- BiSbSeTe2 in R3m, sheet, 1 layer: r2SCAN (remark: doubtful: it includes the strain energy of another functional's geometry) formation energy from the elements -0.2 eV atom⁻¹